Calculated properties

[HSE06 hybrid DFT] Hf2V3Co (R-3m) (remark: doubtful: it includes the strain energy of another functional's geometry): ΔEf = -0.06 eV/atom
[DFT (PBEsol)] Ag4CuAu3P4 (I-42m): ΔEf = 0.18 eV/atom
[r2SCAN meta-GGA] CaBa3SbTe2Cl (Immm): ΔEf = -1.93 eV/atom
[PET-MAD-S 1.6 (machine-learned potential)] K2TeCl4 (I4/mmm): ΔEf = -1.55 eV/atom
[DFT (PBEsol)] LaAlSi (I41md): ΔEf = -0.70 eV/atom
[PET-OMAD-S+D3(BJ) (machine-learned potential)] AlGa2NP2 (I-4m2): ΔEf = -0.35 eV/atom
[DFT (PBEsol)] CaMg3Sb2N6 (P1) (remark: doubtful: two programs disagree under PBEsol): ΔEf = -0.46 eV/atom
[r2SCAN meta-GGA] W-Co compound WCo8 (I4/mmm) (remark: doubtful): ΔEf = 0.12 eV/atom
[rVV10] HfTaW4C4 (hafnium tantalum tungsten carbide) (P2/m) (remark: doubtful: it includes the strain energy of another functional's geometry): ΔEf = -0.24 eV/atom
[DFT (PBEsol)] TiHfMoC3 (titanium hafnium molybdenum carbide) (Imm2): ΔEf = -0.65 eV/atom
[DFT (PBEsol)] Mg4Hg2Se4TeS (Cm): ΔEf = -0.84 eV/atom
[r2SCAN+D3(BJ)] Na3VS2Se2 (Cmm2): ΔEf = -1.08 eV/atom
[DFT (PBEsol)] Cs2PtS2 (cesium platinum sulfide) (Immm): ΔEf = -0.97 eV/atom
[DFT-LDA] Zr-Au-In compound Zr4Au3In (P4/mmm): ΔEf = -0.53 eV/atom
[PET-MAD-S 1.6 (machine-learned potential)] Ru2Ge (ruthenium germanide) (Immm): ΔEf = 0.07 eV/atom
[DFT-LDA] WMoIrCu (Pmmm): ΔEf = 0.06 eV/atom
[r2SCAN+rVV10] TaNb2Ru (F-43m): ΔEf = -0.26 eV/atom
[r2SCAN+D4+SOC] Ba-Zn-In compound BaZnIn3 (I-4m2): ΔEf = -0.44 eV/atom
[SevenNet-0 (machine-learned potential)] RbTlCuAuI4 (C2): ΔEf = -0.70 eV/atom
[PET-OMat-S (machine-learned potential)] Rb4PI (R-3m): ΔEf = -0.64 eV/atom
[DFT (PBEsol)] MoHfS3Te (P3m1) (remark: doubtful: it includes the strain energy of another functional's geometry): ΔEf = -0.92 eV/atom
[optB88-vdW] Nb3Ru4Al (I4/mmm): ΔEf = -0.39 eV/atom
[DFT (PBEsol)] Zr-Pd-Ag compound ZrPdAg2 (I4/mmm): ΔEf = -0.29 eV/atom
[r2SCAN meta-GGA] ordered Mg0.25Cd0.25Hg0.5Se (P3m1): ΔEf = -0.68 eV/atom
[LAK] ZrIr2Zn (P4/mmm): ΔEf = -0.77 eV/atom
[DFT (PBEsol)] millerite (NiS) (R3m): ΔEf = -0.47 eV/atom [measured: formation enthalpy = -0.425 eV/atom (millerite, 298.15 K)]
[MACE-MPA-0 (machine-learned potential)] Nb-Cr compound Nb3Cr (Immm): ΔEf = 0.06 eV/atom
[r2SCAN meta-GGA] Cs2LiWF6 (cesium lithium tungsten fluoride) (Fm-3m): ΔEf = -2.56 eV/atom
[DFT (PBEsol)] Al4In2AsSb5 (P3m1): ΔEf = -0.11 eV/atom
[WC] Sc-Ru-Pt compound Sc2Ru3Pt (R-3m) (remark: doubtful: it includes the strain energy of another functional's geometry): ΔEf = -0.53 eV/atom
[DFT-LDA] In-Zn compound In3Zn (Pm-3m): ΔEf = 0.10 eV/atom
[DFT-LDA] Sr2ZnAl7 (P-4m2): ΔEf = -0.26 eV/atom